Computed values

compound; symmetry; case; method; remark; result
Al2 Pt1; Fm3̄m, #225; vacancy-mediated silicon diffusion, substituting for Al, as a complex with a vacant Al site; DFT (r2SCAN); -; "Bader charge on Si at the saddle point 0.93 e; transition-state silicon magnetic moment 0 μB; relaxation volume at the saddle point -3.7 Å3; minimum Si-Pt distance at the transition state 2.30 Å; minimum Si-Al distance at the transition state 2.98 Å"
Si₀.₅Ge₀.₅(100)-(2×1):Cl with one Cl per dimer atom; -; "surface Si atom (bonded to Cl and Ge, and to F and Cl of the adsorbate; 0.1 Å above the adsorbate-free surface's top heavy atom) beside reacted ClF3 (split into Cl (on Si) and 3 × F (on Si)), surface concentration Γ = 0.82 nm⁻²"; r2SCAN on r2SCAN+rVV10 geometries; "one random arrangement of the alloy; other products may be lower"; "initial-state Bader charge of Si (no core hole) 2.40 e; Q_Bader of Si (final state, incl. core-hole charge) 1.93 e"
Ir1 O2; P4₂/mnm, #136; silicon replacing iridium (SiIr); DFT (r2SCAN); -; "Bader charge on Si 3.29 e; Si site moment, m(Si) 0 μB; relaxation volume -8.5 Å3; nearest Si–O separation 1.83 Å"
adsorbate-free Cu (111) facet; -; "Si atom (in a molecule with no bond to the surface; bonded to C and 3 Cl) of intact adsorbed Si(nPr)Cl3, surface concentration Γ = 1.14 nm⁻²"; r2SCAN on r2SCAN+rVV10 geometries; "at best metastable, as a reacted form is lower; a charge-transfer final state, so the main line may lie higher"; "Q_Bader of Si (final state, incl. core-hole charge) 1.92 e; increase in the adsorbate's Bader electron population with the core hole (an overestimate of the charge transfer) 0.60"
4H-SiC; P63mc; B on C's site next to Cl on C's site, 4H polytype, charge 0, on the C site with 4 Si at 1.88 to 1.90 Å and the C site with 4 Si at 1.89 Å; DFT (r2SCAN); -; "Bader charge on a single Si atom at 3.7 Å from the defect centre 1.95 e; Bader charge on a single C atom at 3.9 Å from the defect centre -2.74 e; average partial charge from Bader analysis of 3 carbon atoms 4.1 Å away from the defect center -2.74 e; Bader charge of one C atom 4.5 Å from the defect center (lower value of the 2 types at that distance) -2.81 e; partial charge q from Bader analysis of one C atom 4.5 Å away from the defect center, the higher in signed value of 2 types there -2.75 e; Bader charge on a single C atom at 4.7 Å from the defect centre -2.73 e"
Si(100)-(2×1), with one OH and one H on each dimer, and every OH on the same side of the row; -; "surface Si atom (bonded to H and 2 Si, and to C of the adsorbate; 1.4 Å below the adsorbate-free surface's top heavy atom) beside reacted COS (inserted into a surface Si-Si bond), coverage 0.85 per nm²"; r2SCAN on r2SCAN+rVV10 geometries; "the surface is metastable, as it has a lower form; other products may be lower"; "initial-state Bader charge of Si (no core hole) 1.34 e; Q_Bader of Si (final state, incl. core-hole charge) 0.08 e"
Ge(100)-(2×1) slab with one OH at the same end of every dimer in a row and one H at the opposite end; -; "Si atom (in Cl5Si2; bonded to 3 Cl and Si) of the adsorbed product of the step O-H* + Si2Cl6 → O-Si(SiCl3)Cl2* + HCl (SiCl3 = trichlorosilyl), surface concentration Γ = 0.78 nm⁻²"; r2SCAN on r2SCAN+rVV10 geometries; the product may have lower forms; "initial-state Bader charge of Si (no core hole) 2.06 e; Q_Bader of Si (final state, incl. core-hole charge) 1.37 e; increase in the adsorbate's Bader electron population with the core hole (an overestimate of the charge transfer) 0.12"
Ag; Fm3̄m, #225; vacancy-mediated silicon diffusion, substituting for Ag, as a complex with a vacant Ag site; DFT (r2SCAN); -; "Bader charge on Si at the saddle point 0.22 e; transition-state silicon magnetic moment 0 μB; relaxation volume at the saddle point -5.7 Å3; minimum Si-Ag distance at the transition state 2.53 Å"
amorphous Si₂N₂O surface bearing 1.7 NH₂, 3.4 OH and 3.4 NH nm⁻²; -; "surface Si atom (bonded to O and 3 N, and to O of the adsorbate; 1.9 Å below the adsorbate-free surface's top heavy atom) beside intact adsorbed acetone, surface concentration Γ = 0.85 nm⁻²"; r2SCAN on r2SCAN+rVV10 geometries; "one small patch, and a learned potential made the glass; the surface is metastable, as it has a lower form"; "initial-state Bader charge of Si (no core hole) 3.13 e; Q_Bader of Si (final state, incl. core-hole charge) 3.06 e"
SiO₂(101) (α-cristobalite, OSiMe3: 2.4 nm⁻², OH: 2.4 nm⁻²); -; "Si atom (in a molecule with no bond to the surface; bonded to H and 3 N) of intact adsorbed SiH(NMe2)3, surface concentration Γ = 0.61 nm⁻²"; r2SCAN on r2SCAN+rVV10 geometries; one of several forms of this termination; "initial-state Bader charge of Si (no core hole) 2.97 e; Q_Bader of Si (final state, incl. core-hole charge) 2.72 e; increase in the adsorbate's Bader electron population with the core hole (an overestimate of the charge transfer) 0.09"
bare (100) face of TiN; -; "Si atom (in Cl3Si; bonded to 3 Cl, and to Ti of the surface; one of 2 alike) of the adsorbed product of the step Si2Cl6 → SiCl3* + SiCl3* (SiCl3 = trichlorosilyl), surface concentration Γ = 0.86 nm⁻²"; r2SCAN on r2SCAN+rVV10 geometries; the product may have lower forms; "initial-state Bader charge of Si (no core hole) 1.59 e; Q_Bader of Si (final state, incl. core-hole charge) 1.07 e; increase in the adsorbate's Bader electron population with the core hole (an overestimate of the charge transfer) 0.80"
bare C54-TiSi2(001); -; "surface Si atom (bonded to 4 Ti and 2 Si, and to Sn of the adsorbate; level with the adsorbate-free surface's top heavy atom) beside intact adsorbed Sn(NMe2)4, coverage 0.64 per nm²"; r2SCAN on r2SCAN+rVV10 geometries; "the thin slab distorts; the surface is metastable, as it has a lower form; partly dissociated, with a bond stretched by over 18%; at best metastable, as a reacted form is lower"; "initial-state Bader charge of Si (no core hole) -0.61 e; Q_Bader of Si (final state, incl. core-hole charge) -1.09 e"
O4 Si1 Zr1; I4₁/amd, #141; vacancy–fluorine defect pair (VZr–FO), charge -3, atom: Si with 3 O at 1.60 Å and 1 F at 1.62 Å, 1.6 Å from the defect; DFT (r2SCAN); -; "ground-state partial charge on silicon from Bader analysis 3.19 e; Bader charge difference Δq of Si (defective minus pristine crystal) 0.00 e"
hydroxyl-covered anatase TiO₂(001) with a terminal OH density of 4.7 × 10¹⁴ cm⁻²; -; Si atom (bonded to 2 N and 2 C) of intact adsorbed SiMe2(NMe2)2, surface concentration Γ = 0.78 nm⁻²; r2SCAN on r2SCAN+rVV10 geometries; "the real surface's full reconstruction is left out; at best metastable, as a reacted form is lower"; "initial-state Bader charge of Si (no core hole) 2.91 e; Q_Bader of Si (final state, incl. core-hole charge) 2.35 e; increase in the adsorbate's Bader electron population with the core hole (an overestimate of the charge transfer) 0.12"
hexagonal GaN; -; silicon–lithium defect pair (SiGa–LiGa), charge -1, atom: Si with 4 N at 1.72 to 1.80 Å, part of the defect; DFT (r2SCAN); -; ground-state partial charge on silicon from Bader analysis 3.04 e
bare NiSi(010), in the setting Pnma, whose b is the shortest axis; -; "surface Si atom (bonded to 4 Ni and Si, and to O of the adsorbate; level with the adsorbate-free surface's top heavy atom) beside intact adsorbed Cr(CO)6, coverage 0.89 per nm²"; r2SCAN on r2SCAN+rVV10 geometries; "the thin slab distorts; the surface is metastable, as it has a lower form; at best metastable, as a reacted form is lower"; "initial-state Bader charge of Si (no core hole) 1.11 e; Q_Bader of Si (final state, incl. core-hole charge) 0.42 e"